First-principles data

monoclinic KRbTa₂O₆ in C2/m, #12
functional: LDA
remark: doubtful: it includes the strain energy of another functional's geometry
excess enthalpy over a mechanical mixture of C2/m RbTaO₃ and C2/m KTaO₃: -2.076 meV atom⁻¹

monoclinic KRb₃Ta₄O₁₂ in Cm, #8
functional: PBEsol
excess enthalpy over a mechanical mixture of C2/m RbTaO₃ and C2/m KTaO₃: -0.307 meV atom⁻¹